DFT results

Within DFT-r2SCAN, mercuric sulfate (space group Pmn21) is found to have a mean net atomic charge of Hg from Bader analysis of 1.30 e, a mean net atomic charge of S from Bader analysis of 4.05 e and a mean net atomic charge of O from Bader analysis of -1.34 e.
Within DFT-r2SCAN, PtAu3 (space group C2/m) is found to have a N(E_F) including spin-orbit coupling of 0.40 per eV per atom.